{"compound": "C7H10Cl3NO4", "space_group": "P31", "method": "r²SCAN+rVV10", "V/N [Å3/atom]": 10.6}
{"compound": "monoclinic Mn-Pd-Al compound Mn2Pd8Al", "space_group": "No. 12", "method": "DFT-r2SCAN", "V/N [Å3/atom]": 14.8}
{"compound": "monoclinic Cu-Zn-Ga compound CuZnGa2", "space_group": "No. 11", "method": "DFT-r2SCAN", "V/N [Å3/atom]": 15.3}
{"compound": "Y6NiGa2", "space_group": "P-62m", "method": "DFT-r2SCAN", "V/N [Å3/atom]": 25.9}
{"compound": "tetragonal Zn-In compound ZnIn4", "space_group": "No. 87", "method": "DFT-r2SCAN", "V/N [Å3/atom]": 24.0}
{"compound": "trigonal CeMnBr6 (cerium manganese bromide)", "space_group": "No. 162", "method": "r²SCAN+U+rVV10", "V/N [Å3/atom]": 32.8}
{"compound": "monoclinic TlCoInF6 (thallium cobalt indium fluoride)", "space_group": "No. 12", "method": "r²SCAN+U", "V/N [Å3/atom]": 17.5}
{"compound": "Mg14ZrGa", "space_group": "Amm2", "method": "DFT-r2SCAN", "V/N [Å3/atom]": 21.8}
{"compound": "monoclinic C10H8CoN14", "space_group": "No. 15", "method": "r²SCAN+rVV10", "V/N [Å3/atom]": 11.2}
{"compound": "cubic Ti3Cu2O (titanium copper oxide)", "space_group": "No. 213", "method": "DFT-r2SCAN", "V/N [Å3/atom]": 12.6}
{"compound": "cubic Mg-Ir-Pt-Zn compound MgIrPtZn", "space_group": "No. 216", "method": "DFT-r2SCAN", "V/N [Å3/atom]": 14.3}
{"compound": "monoclinic HfRhP (hafnium rhodium phosphide)", "space_group": "No. 11", "method": "DFT-r2SCAN", "V/N [Å3/atom]": 15.0}